DFT results

Compound & Symmetry & System & Method & Remark & Electron affinity χ [eV] \\
\hline
monoclinic Sb$_4$STe$_5$ & Cm, no. 8 & isolated sheet, 2 layers & LDA & doubtful & 4.43 \\
trigonal GaAl$_3$P$_2$As$_2$ & P3m1, no. 156 & (11$\bar{2}$0) face, 3.9 Å film & HISS & - & 3.47 \\